First-principles data

DFT-r2SCAN predicts that Eu2H2O (space group P-3m1, #164) has a net magnetic moment μ of 2.8 μB/atom. DFT-r2SCAN predicts that BiPb2 (space group Immm, #71) has a net magnetic moment μ of 0.0 μB/atom.